* AsSbSeTe2, two-dimensional crystal: PBEsol formation energy from the elements -0.09 eV atom⁻¹